r2SCAN-D4//ωB97X-D3(BJ) predicts that the metathesis reaction MoH2Cl3 + SiH4 → MoH3Cl2 + SiH3Cl in the gas phase (remark: not checked against measurements) has a reaction enthalpy at 298 K of 19.3 kJ/mol.
HSE06 on r2SCAN+rVV10 geometries gives polar orthorhombic (Pca21) HfO2 with La on 12.5% of the cation sites and compensating vacancies on 3.12% of the O sites ((001)-oriented film at +2% biaxial strain, single Hf28La4O62 special quasirandom structure, lowest unconstrained polarization-switching path found for 32 formula units) (remark: the polar phase is strongly distorted) a computed band gap (at the transition state) of 5.23 eV.
DD-PBE0 on HSE06 geometries gives the Sn-vacancy pair (Sn_Ga–Vac_Ga) in GaAs (charge 0, spin 1, about Cs symmetry, nucleus: Ga with 4 As at 2.44 to 2.47 Å, 2.44 Å from the atom with the most spin) (remark: probably depends on the cell's size) a net spin on the atom (in its Voronoi cell) of 0.009 electrons.
LDA gives wurtzite-structure ZnO with 25% of its cation sites occupied by Ca ((0001) epitaxial film, biaxial strain of 0%, alloy modelled by one Zn36Ca12O48 SQS, spatially uniform P reversal passing through hexagonal BN-like layers) (remark: the same calculation in r2SCAN+rVV10 missed its lab check; real films switch at far lower fields) an intrinsic coercive field from the path's steepest slope (forward) of 21.7 MV/cm and an intrinsic coercive field from the path's steepest slope (backward) of 21.1 MV/cm.
HSE06 gives the S-Se pair (S_Si–Se_Si) in Si (lowest-energy structure taken separately for each charge) a lowest principal value of the elastic dipole (positive if it expands the crystal) (charge +2, Fermi level at the valence band top) of -2.2 eV, a middle principal value of the elastic dipole (positive if it expands the crystal) (charge +2, Fermi level at the valence band top) of -2.2 eV and a highest principal value of the elastic dipole (positive if it expands the crystal) (charge +2, Fermi level at the valence band top) of 15.8 eV.
r2SCAN+rVV10 on r2SCAN geometries predicts that the recoil ejection of NH3 from the surface of initially clean TiN(100) surface with H added to a coverage of 8.4 × 10¹⁴ cm⁻² (NH3 recoiling as a unit along the outward normal, bound to the surface by 1 N–Ti bond, its N initially 0.65 Å below the uppermost atom, 0.71 nm² supercell at 0 K) (remark: not checked against measurements) has a frozen-atom removal energy (to take neutral NH3 far away with every atom frozen) of 1.67 eV.
PBEsol predicts that the band of the Si-O stretch of OH bonded to Hf and Si (one mode per cell) at the reacting site after the step O-HfI3* + H2S → O-HfI2(SH)* + HI (earlier: HfI4 binds at O-H and loses I as HI) on α-cristobalite SiO2(101) with 4.9 single silanols per nm² (1.6 nm² cell) (remark: not checked against measurements; the product may have lower forms) has an infrared intensity (per cell, field normal to the surface) of 57 km/mol.
r2SCAN-D4/SMD//B3LYP-D4 predicts that Al–P bond cleavage in Al(OH)2(H2O)-PH2 (a cluster model of AlP) by H3PO4 in aqueous solution (with 3 extra explicit water molecules and 1 M etchant, route where the new group first attaches to the metal) (remark: this method missed its lab check; in ωB97M-V/SMD it lies below a neighboring minimum, so is no barrier from that side; includes the metal's uptake of water; the metal may hold too few waters) has a Gibbs energy of the first transition state relative to the separated reactants (Al-O forms and H transfer, 25 °C) of -12.2 kJ/mol, a Gibbs energy of the second transition state relative to the separated reactants (3 H transfers, 25 °C) of -15.2 kJ/mol and a Gibbs energy of the fourth transition state relative to the separated reactants (Al-P breaks, 25 °C) of -101.3 kJ/mol.
binary-encounter-Bethe (BEB) theory on Hartree-Fock orbitals with an ωB97M-V threshold predicts that gaseous GeH2(OH)2 (name: dihydroxygermane) (remark: this method missed its lab check) has a peak total electron-impact ionization cross section of 7.09 Å².
r2SCAN+rVV10//rev-vdW-DF2 predicts that SiHCl3 on Si-terminated Mo3Si(110) with 8.9 C atoms per nm² preadsorbed (supercell area of 1.35 nm²) (remark: the same calculation in rev-vdW-DF2 missed its lab check on clean surfaces; the surface itself rearranges; may include a further rebuilding of the surface) has an adsorption energy (negative if bound) of -0.51 eV.
r2SCAN ΔSCF on r2SCAN+rVV10 geometries gives a Zr atom (in C9H24N3Zr; bonded to 3 N, and to 2 N of the surface) of the adsorbed product of the step N-H* + Zr(NEtMe)4 → N-Zr(NEtMe)3* + HNEtMe on β-Si3N4 (0001) with surface densities of 6.0 nm⁻² for NH2 and 6.0 nm⁻² for NH (adsorbate coverage of 0.67 per nm²) (remark: its lab check passed, but had no case like this; its calibration, in a metal, may not carry over; the product may have lower forms; less sure for a transition metal in a compound) a core-level Zr 3d5/2 binding energy (from the vacuum level of the adsorbate-free surface, calibrated to one measured line) of 184.30 eV.
DD-PBE0 on HSE06 geometries predicts that the Sc-vacancy pair (Sc_Zr–Vac_O) in monoclinic ZrO2 in P21/c (charge 0, spin 1/2, on the O site with 3 Zr at a mean 2.09 Å, about C1 symmetry, nucleus: Sc with 6 O at 2.06 to 2.22 Å, part of the defect, 4.16 Å from the atom with the most spin) has a net spin on the atom (in its Voronoi cell) of 0.123 electrons.